Within DFT (r2SCAN), a film of Hf2Ga on 4H-SiC(000-1) is found to have an interface energy of 0.79 J/m². a film of Lu3Si5 on Ga2AsP(001) was studied in DFT (r2SCAN), where its interface energy equals -0.18 J/m². a film of Mo2B on AlGaN2(000-1) was studied in DFT (r2SCAN), where its interface energy equals 2.13 J/m². a film of Au5Sn on 6H-SiC(000-1) was studied in DFT (r2SCAN), where its interface energy equals 1.17 J/m². a film of Sn on GaN(0001) was studied in DFT (r2SCAN), where its interface energy equals 0.97 J/m². Within DFT (r2SCAN), a film of TaNi2 on 3C-SiC(110) is found to have an interface energy of 2.13 J/m². a film of ZrB2 on AlN(000-1) was studied in DFT (r2SCAN), where its interface energy equals 2.33 J/m². Within DFT (r2SCAN), a film of Bi on AlP(001) is found to have an interface energy of 0.99 J/m². Ni2B on ZnSe(001) was studied in DFT (r2SCAN), where its interface energy equals 1.84 J/m². Within DFT (r2SCAN), a film of NiAl on InAs(001) is found to have an interface energy of 1.19 J/m². a film of Cd on Ga2AsSb(001) was studied in DFT (r2SCAN), where its interface energy equals 0.47 J/m². a film of Sc5Si3 on Si(111), with O segregated at the interface was studied in DFT (r2SCAN), where its interface energy equals -1.31 J/m². Within DFT (r2SCAN), a film of Au on AlN(000-1) is found to have an interface energy of 1.77 J/m². Within DFT (r2SCAN), a film of ScPd on AlN(10-10) is found to have an interface energy of 0.91 J/m². Within DFT (r2SCAN), TaNi2 on CdS(0001) is found to have an interface energy of 0.86 J/m². Within DFT (r2SCAN), a film of PtSn4 on 4H-SiC(0001) is found to have an interface energy of 1.73 J/m².